Calculated properties

orthorhombic BaHgTe₂ (space group Pmc2₁, orthorhombic)
functional: DFT-HSE06
calculated VBM–CBM gap: 1.33 eV

orthorhombic ErRhZn (space group Pnma, orthorhombic)
functional: DFT-r2SCAN
remark: 4f levels left out
calculated VBM–CBM gap: 0.00 eV

CuPF6 (space group R-3)
functional: DFT-HSE06
calculated VBM–CBM gap: 3.82 eV

orthorhombic NaBaCdAs₂ (space group Pmmm, orthorhombic)
functional: DFT-HSE06
calculated VBM–CBM gap: 0.08 eV

orthorhombic Cu₂SiTe₃ (space group Imm2, orthorhombic)
functional: r2SCAN+rVV10
calculated VBM–CBM gap: 0.00 eV

NaLaTc2O6 (space group R-3)
functional: r2SCAN+rVV10
calculated VBM–CBM gap: 1.41 eV

monoclinic Mg₂Cu₂AsP (space group P2₁/m, monoclinic)
functional: DFT-HSE06
calculated VBM–CBM gap: 0.31 eV

orthorhombic K₄MoO₄(SO₄) (space group F222, orthorhombic)
functional: an optimally tuned hybrid with spin-orbit coupling
calculated VBM–CBM gap: 8.15 eV

monoclinic Rh₂IrSb₃Te₃ (space group P2₁, monoclinic)
functional: DFT-r2SCAN
calculated VBM–CBM gap: 0.34 eV

triclinic BiAsO₃ (space group P1̄, triclinic)
functional: DFT-HSE06
calculated VBM–CBM gap: 2.94 eV

orthorhombic HgBrCl (space group P2₁2₁2₁, orthorhombic)
functional: r2SCAN+rVV10
calculated VBM–CBM gap: 2.66 eV

orthorhombic LuAl (space group Cmcm, orthorhombic)
functional: DFT-PBE
calculated VBM–CBM gap: 0.00 eV

monoclinic Cs₂NaFe₃O₆ (space group P2₁, monoclinic)
functional: DFT-r2SCAN
calculated VBM–CBM gap: 2.53 eV

hexagonal ZrCu₃Be₂ (space group P6/mmm, hexagonal)
functional: DFT-r2SCAN
calculated VBM–CBM gap: 0.00 eV

tetragonal HgSe (space group P4, tetragonal)
functional: DFT-HSE06
calculated VBM–CBM gap: 2.52 eV
measured: HgSe (F-43m): band gap = 0.0 eV (zero-gap material)

monoclinic double perovskite Sr₂HoTaO₆
functional: DFT-HSE06
remark: 4f levels left out
calculated VBM–CBM gap: 5.51 eV

Li2TiGeO5 (space group P4/nmm)
functional: DFT-HSE06
calculated VBM–CBM gap: 5.55 eV

monoclinic LuO(IO₃) (space group C2/m, monoclinic)
functional: DFT-HSE06
calculated VBM–CBM gap: 4.07 eV

trigonal Ba₃TaVO₈ (space group P3̄, trigonal)
functional: DFT-HSE06
calculated VBM–CBM gap: 5.22 eV

rhombohedral Sc₂AlC₂Cl (space group R3m, rhombohedral)
functional: DFT-HSE06
calculated VBM–CBM gap: 1.11 eV

monoclinic MgIO₄(IO₃) (space group C2, monoclinic)
functional: DFT-HSE06
calculated VBM–CBM gap: 2.47 eV

hexagonal Y2O2S (space group P-3m1)
functional: DFT-HSE06
calculated VBM–CBM gap: 4.16 eV
measured: band gap = 4.7 eV

monoclinic Cs₄AuTlSn₃ (space group Cc, monoclinic)
functional: DFT-HSE06
calculated VBM–CBM gap: 0.84 eV

orthorhombic CsBaGaBi₂ (space group Ima2, orthorhombic)
functional: r2SCAN+rVV10
calculated VBM–CBM gap: 0.63 eV